1. BaMg<sub>2</sub>Bi<sub>2</sub> (space group P-3m1), +3% equibiaxial strain in (0001): r²SCAN+rVV10 elastic strain energy 13.79 meV per atom, ⟨σ<sub>∥</sub>⟩ (tension positive) 2.057 GPa
2. Ta10Ge3Si3 (space group Fmm2), +1% uniaxial strain along [001]: DFT-PBE volume 16.5 Å³/atom